Formula  Space group  Case  Theory  Remark  Result
added Ir atom in a-Al2SiO5  -  charge -1, Fermi level at the gap centre, ⟨lowest-energy site⟩ averaged over the simulation cells  r2SCAN+rVV10 on r2SCAN geometries  not checked against measurements; a learned potential made the glass  solution energy (against bulk Ir) 4.53 eV; solution energy (against a free Ir atom) -3.04 eV
bixbyite In2O3  -  La incorporated on the In sublattice (LaIn), Wyckoff position 24d, coordinated by 6 O at an average distance of 2.19 Å  DD-RSH-CAM  this charge state isn't settled  distance from the La atom to its nearest neighbour, O (charge +2) 2.30 Å; displacement of the La atom from the lattice site (charge +2) 0.17 Å
Ru substituting for Al at the coincidence interface of NiAl(110) with bcc Ta(110)  -  one solute atom per 0.70 nm², matched at 2:3 surface cells, rotated by 0°, Ta strained by 0.1% and 0.1%  DFT (r2SCAN)  not checked against measurements; an idealized interface, with no sites tried inside the Ta; the conductor would break within itself first  free-surface segregation energy from a substitutional site in bulk NiAl (negative if bound) (solute on the NiAl fracture surface) -0.07 eV
near-interface V_O, SiO2 on Si-strained Si0.5Ge0.5(001)  -  0.9 Å into the Si0.5Ge0.5 from interface 1, total charge 0, reaction: Si-Si + HF → Si-F + H-Si  hybrid DFT (HSE06)  one path at one site in one model; not checked against measurements  energy of the transition state relative to the neutral site alone and HF in the gas 0.95 eV; energy of the final state relative to the neutral site alone and HF in the gas -1.46 eV
adsorbate-free Ta (110) facet  -  N atom (in C6H14NSi; bonded to 2 C and Si) of reacted SiH3(NiPr2) (split into C6H14NSi (on Ta) and 3 × H (on Ta)), surface concentration Γ = 0.81 nm⁻²  PBEsol ΔSCF on r2SCAN+rVV10 geometries  not checked against measurements; other products may be lower  core-level N 1s binding-energy shift (relative to N bonded to 2 C and Si in gaseous SiH3(NiPr2), after adding the adsorbate-free surface's work function) -1.22 eV
SiH2Cl2* ⟶ SiH2Cl* + Cl* on a 8.7 nm⁻² Cl-precovered, Si-terminated NiSi2(111) surface  -  simulation cell of 1.15 nm² in the surface plane  rev-vdW-DF2  this method missed its lab check on clean surfaces' barriers; the barrier may be too high, as the path starts above the reactants' lowest state; the surface itself rearranges; the layer rearranges into a higher form than its reference, and a lower one may exist; it binds differently on the clean surface  energy of the transition state less that on the clean surface, both relative to the gas 2.59 eV
HF attack on a SiF3-NHCH3 cluster representing SiCN with Si–N bond rupture in aqueous medium  -  plus 3 explicit H2O, etchant conc. 1 M, proceeding associatively  DLPNO-CCSD(T)/CBS//B3LYP-D4 plus ωB97M-V/SMD solvation  this method missed its lab check  Gibbs energy of the fourth transition state relative to the separated reactants (Si-N breaks and 3 H transfers, 25 °C) 1.5 kJ/mol; Gibbs energy of the product complex relative to the separated reactants (25 °C) -106.1 kJ/mol
reaction Ni(dmap)2* → Ni(CH3N(CH3)CH2C(CH3)O)(dmap)* + H* on Al/Ni-terminated NiAl(110) precovered with 11.0 H per nm²  -  1.64 nm² cell, dmap: 1-dimethylamino-2-propoxide  harmonic transition-state theory on rev-vdW-DF2  this method missed its lab check on clean surfaces' barriers; the saddle has no imaginary mode on a rigid slab; any barrier to entering the layer is left out; may be too fast, as any rise to the separated fragments isn't counted  log10 of the reaction probability per collision from the gas (300 °C, if the layer doesn't block it) -2.6
c-Si  -  substitutional Au next to a vanadium interstitial defect, N↑ − N↓ equivalent to 1 μB at q = +1 and 2 μB at q = 0  HISS  may be a broken-symmetry spin state; such values missed their lab check  emission width at 0 K (hole capture at charge 0) 0.11 eV
Ir(111), with a quarter layer of O in fcc hollows (2×2)  -  band of the Ru-C stretch of CH bonded to two C and Ru (one mode per cell) at the reacting site after the step RuCp2 → C10H9Ru* + H* (RuCp2 dissociates at a C-H bond of a ring), 1.0 nm² cell  r2SCAN+rVV10  such values missed their lab check in r2SCAN+rVV10; the product may have lower forms  harmonic wavenumber 432 cm-1; harmonic wavenumber with D in place of H 413 cm-1
amorphous Ga-Zn oxide (Ga:Zn = 2:1)  -  Ga atom (neighbours O at 1.89, 1.90, 1.92 and 2.31 Å; nearest metal Ga at 2.70 Å; 2.25 Å from the defect) with the most spin in its sphere at an O vacancy holding one H (charge 0; as H on metal; the missing O was bonded to 2 Ga and 1 Zn; nearest metals Zn at 1.7 Å, Ga at 1.8 Å, Ga at 2.2 Å, Zn at 3.8 Å and Zn at 3.8 Å)  HSE06 on r2SCAN geometries  a learned potential made the glass; the structure isn't a minimum in HSE06; it may ionize in a larger cell; this form is never the stable one in HSE06  net s spin on the atom (in its PAW sphere) 0.173 electrons; net p spin on the atom (in its PAW sphere) 0.111 electrons; net d spin on the atom (in its PAW sphere) 0.004 electrons
Rh  No. 225  Al_Rh-H_i pair, cell with 108 lattice sites, defect–defect distance 3.30 Å, 3 bridging host atoms, H 6-fold coordinated to Rh  RPBE on rescaled r2SCAN geometries  not checked against measurements  binding energy (positive if they attract) 0.049 eV
diamond-cubic Ge  Fd-3m  vacancy of Ge next to interstitial F, at the measured lattice, charge -1, spin 1, about Cs symmetry, nucleus: Ge with 3 Ge at 2.45 to 2.50 Å and 1 F at 2.74 Å, with the most spin, mean of 2 alike  hybrid DFT (HSE06)  the ground state is unsure; probably depends on the cell's size; the isotropic part lacks core polarization  principal ⁷³Ge hyperfine value (smallest in size) -113 MHz; principal ⁷³Ge hyperfine value (middle in size) -113 MHz; principal ⁷³Ge hyperfine value (largest in size) -135 MHz
rock-salt MgO:Nb,Li with 2 Nb_Mg and 6 Li_Mg in 16 formula units  -  lowest arrangement found, stress-free, space group Fmmm, pseudocubic axes a ≤ b ≤ c, single domain at 0 K and fixed strain  r2SCAN+rVV10 with PBEsol's Born charges and ε∞  this method missed its lab check; r2SCAN+rVV10 misses the rise in permittivity seen in real (Be,Mg)O films  mean static permittivity 14.5; static permittivity along a 13.3; static permittivity along b 15.2; static permittivity along c 15.2
interstitial O near the interface of amorphous HfO2 on amorphous Al2O3  -  1.7 Å into the amorphous Al2O3 from interface 1, bonded to 2 Al + 1 Hf at charge +2, bonded to 3 Al at charge -2, Fermi level at the VBM of amorphous HfO2, against O2 molecules  HISS  one site in one model; the defect moves or rebonds away from this site; not checked against measurements  formation energy (charge +2) -2.11 eV
subsurface F migration toward the Si-terminated (112) surface of tetragonal-phase WSi2  -  4 F* per cell, areal density 4.8 nm⁻², weakest-binding F emerging from its minimum-energy site ≤ 2.15 Å deep to its minimum-energy surface site, other F* staying adsorbed  rev-vdW-DF2  not checked against measurements; a host atom moved far off its site; the saddle leads to a state with another adatom moved  overall barrier (without zero-point energy) 1.00 eV; zero-point correction to the barrier -0.02 eV; rate prefactor (300 °C) 6e+12 s⁻¹
Cu(Me-amd) adsorbed on Al/Cu-terminated θ-CuAl2(101)  -  Me-amd: N,N'-dimethylacetamidinate  detailed balance with unit sticking on RPBE//rev-vdW-DF2  the same calculation in rev-vdW-DF2 missed its lab check on binding energies  log10 of the desorption rate constant in s⁻¹ (200 °C) -15.8; log10 of the desorption rate constant in s⁻¹ (300 °C) -9.7; log10 of the desorption rate constant in s⁻¹ (400 °C) -5.5
Rh on 1L 1T-ZrS2 (one adsorbed atom)  -  -  HSE06//r2SCAN+rVV10  the same calculation in r2SCAN+rVV10 missed its lab check on barriers  hopping diffusion barrier in the easiest direction 0.907 eV
wurtzite AlN  P63mc  O on N's site next to O on N's site, charge -1, spin 1/2, about C1 symmetry, nucleus: Al with 1 O at 1.80 Å, 2 N at 1.90 to 1.91 Å and 1 Al at 2.54 Å, 2.9 Å from the atom with the most spin  hybrid DFT (HSE06)  this charge is never the stable one; the isotropic part lacks core polarization  principal ²⁷Al hyperfine value (smallest in size) 174 MHz; principal ²⁷Al hyperfine value (middle in size) 178 MHz; principal ²⁷Al hyperfine value (largest in size) 237 MHz
a parallel bilayer of boron phosphide in Ab Bc stacking  -  sites lettered from the bottom, anions in capitals  HSE06-D3(BJ) on r2SCAN+rVV10 geometries  not checked against measurements  electrostatic potential step (vacuum above minus below) 151.1 mV
α-cristobalite SiO2(101) with 4.9 single silanols per nm²  -  band of the antisymmetric N-C stretch of CH3 bonded to N (3 modes per cell) at the reacting site after the step Ge-O-H* + Hf(NMe2)4 → Ge-O-Hf(NMe2)3* + HNMe2 (earlier: GeCl4 binds at O-H and loses Cl as HCl, then H2O replaces the grafted group's Cl with OH, releasing HCl (three times)), 1.6 nm² cell  rev-vdW-DF2  the product may have lower forms  mean length of the stretching bonds 1.458 Å
gaseous Ge(NMe2)4  -  name: tetrakis(dimethylamino)germane  G0W0@ωB97X-D3(BJ)//ωB97X-D3(BJ)  -  binding energy of occupied level 1 (counted from the highest, with levels of like energy grouped) 7.9 eV; binding energy of occupied level 2 (counted from the highest, with levels of like energy grouped) 8.7 eV; binding energy of occupied level 3 (counted from the highest, with levels of like energy grouped) 9.4 eV; binding energy of occupied level 4 (counted from the highest, with levels of like energy grouped) 11.3 eV; binding energy of occupied level 5 (counted from the highest, with levels of like energy grouped) 11.8 eV; binding energy of occupied level 6 (counted from the highest, with levels of like energy grouped) 12.8 eV
amorphous indium gallium zinc oxide with an atomic ratio of In:Ga:Zn = 3:2:1  -  O atom (bonded to 2 In and 1 Ga; 3.06 Å from the defect) at an O vacancy holding one H (charge -1; as H on metal; the missing O was bonded to 2 In, 1 Ga and 1 Zn; nearest metals Ga at 2.1 Å, In at 2.1 Å, Zn at 2.5 Å, In at 2.5 Å and In at 3.6 Å)  LAK on r2SCAN geometries  such values missed their lab check; a learned potential made the glass; metals trap two of the electrons, and in HSE06 such forms are almost never as stable as charge +1; includes a lasting rearrangement of the glass  quadrupole coupling C_Q of ¹⁷O 4.95 MHz
Ni(111) (clean surface)  -  ordered monolayer of the sulfonic acid C6H6O3S (R-SO3H → RSO3* + ½ H2, R = phenyl), 3.85 molecules/nm², 2 per cell  rev-vdW-DF2  this kind of calculation missed its lab check  monolayer thickness (from the uncoated surface's top atom to the molecules', not counting H) 6.6 Å
an O vacancy near the interface of monoclinic ZrO2(001) on amorphous SiO2  -  4.6 Å into the amorphous SiO2 from interface 2, at a site bonded to 2 Si, Fermi level at the VBM of monoclinic ZrO2, against O2 molecules  HISS  one site in one model; not converged with the cell's size; not checked against measurements  formation energy (charge +2) 0.34 eV
TiAl3  No. 139  Nb incorporated on the Ti sublattice (NbTi)  RPBE on r2SCAN geometries  not checked against measurements  solution energy (against bulk Nb and bulk Ti) -0.13 eV
the gas-phase protolysis Al(C2H5)2F + HF → Al(C2H5)F2 + C2H6  -  -  transition-state theory with Eckart tunneling on PBE0-D3(BJ)//ωB97X-D3(BJ)  the same calculation in ωB97M-V missed its lab check on rates; overstated, as the saddle lies below the reactants  log10 of the rate constant in cm³ molecule⁻¹ s⁻¹ (100 °C, high-pressure limit) -10.1; log10 of the rate constant in cm³ molecule⁻¹ s⁻¹ (200 °C, high-pressure limit) -10.7; log10 of the rate constant in cm³ molecule⁻¹ s⁻¹ (300 °C, high-pressure limit) -11.1; log10 of the rate constant in cm³ molecule⁻¹ s⁻¹ (400 °C, high-pressure limit) -11.4
HfB2  No. 191  Ti diffusing by the vacancy mechanism, substituting for Hf, as a complex with a vacant Hf site  DFT (r2SCAN)  not checked against measurements; activation energies built on it missed their lab check  migration barrier (within the (001) plane) 6.30 eV; upper bound on the migration barrier (in all three dimensions) 8.93 eV; top of the highest hop in which the guest moves (above the lowest guest-vacancy pair) 5.67 eV
Pt  Fm-3m  step along [011] on the (100) surface, unreconstructed, one layer high, from the vicinal (7 -1 1) surface with terraces 9.7 Å wide, for the Pt atom with 10 neighbours within 3.32 Å  DFT-PBEsol  -  outward displacement from the bulk site (normal to the vicinal surface) 0.19 Å; mean change in its bond lengths from the bulk 0.6 %; centre of its occupied d states (relative to the Fermi level) -2.86 eV
bare (110)-oriented Mo  -  gain peak (mostly the bend of CH bonded to two C and N) in the infrared difference spectrum (after less before, reacting groups only, field normal to the surface, 20 cm-1 line width) of the step SiH3(NiPr2) → SiH3* + NiPr2*, lateral cell size 1.1 nm²  r2SCAN+rVV10  such values missed their lab check in r2SCAN+rVV10; the product may have lower forms  harmonic wavenumber 1334 cm-1
gaseous PtCl2(CO)  -  name: carbonyldichloroplatinum  G0W0@ωB97X-D3(BJ)//ωB97X-D3(BJ)  not checked against measurements  binding energy of occupied level 1 (counted from the highest, with levels of like energy grouped) 10.0 eV; binding energy of occupied level 2 (counted from the highest, with levels of like energy grouped) 10.5 eV; binding energy of occupied level 3 (counted from the highest, with levels of like energy grouped) 11.3 eV; binding energy of occupied level 4 (counted from the highest, with levels of like energy grouped) 11.8 eV; binding energy of occupied level 5 (counted from the highest, with levels of like energy grouped) 12.1 eV; binding energy of occupied level 6 (counted from the highest, with levels of like energy grouped) 12.7 eV
Co(0001) surface, no adsorbates or surface termination groups  -  reaction NMe2* → NMe* + CH3* (ligand's decomposition on a metal; following HNMe2 → NMe2* + H), 0.84 nm² slab cell  r2SCAN+rVV10  -  zero-point correction to the activation barrier -0.08 eV; zero-point correction to the reaction energy -0.11 eV